Formula	Symmetry	Case	Functional	Remark	Substitution energy E_sub [eV]
MnBi2ZnO6	R3	Hg_Zn defect, 1 in 4	r²SCAN+rVV10	-	3.54
barium iron tantalate (Ba2FeTaO6)	Fm-3m	Mn_Fe defect, 1 in 4	HSE06 hybrid DFT	not the ground state; doubtful: it includes the strain energy of another functional's geometry	0.35
Ga3In2N5	I-4m2	As_N defect (site 2 of 3), 1 in 25	r2SCAN meta-GGA	-	1.94
Cu2PSe4	I-42m	I substituting for Se, 1 in 20	BEEF-vdW	doubtful: it includes the strain energy of another functional's geometry	-0.05
Al5Ga2InAs8	Cm	Tl_Al defect (site 1 of 5), 1 in 10	r²SCAN+D3(BJ)-ATM	-	1.54
chalcopyrite CuBS2	-	In_B defect, 1 in 8	r2SCAN meta-GGA	-	0.40
dizirconium carbide (Zr2C)	C2/m	S_C defect, 1 in 12	GGA-PBEsol	-	-1.13
Al2Te2ClI	Cm	Ti_Al defect (next to 1 Cl), 1 in 12	r²SCAN+D3(BJ)	-	-0.07
Zr3Zn4Se	I4/mcm	S substituting for Se, 1 in 4	r²SCAN+SOC	-	-0.77
wurtzite aluminum nitride	P63mc	Ir_Al defect, 1 in 24	DFT-LDA	doubtful: it includes the strain energy of another functional's geometry	7.83
NiCaBa3	R-3m	Cu_Ni defect, 1 in 7	GGA-PBEsol	-	0.05
Hf2GeSb	R3m	Bi_Sb defect, 1 in 13	TM	doubtful: it includes the strain energy of another functional's geometry	0.77
Ga2Pd3Ba	P6/mmm	Al_Ga defect, 1 in 12	GGA-PBEsol	-	-0.09
Nb2ZrSi2C5	P3m1	B_Si defect (site 2 of 2), 1 in 8	HSE06 hybrid DFT	-	2.67
Fe4CoPt3	C2/m	Ag substituting for Pt (next to 4 Co and 8 Fe), 1 in 12	r²SCAN+rVV10	doubtful: the cells may differ in a second way, such as a distortion that only some of them made, so their differences needn't come from the stated change	1.41
SnPbSSe	P2/m	Ga_Pb defect (next to 4 S and 2 Se), 1 in 8	GGA-PBEsol	doubtful	0.66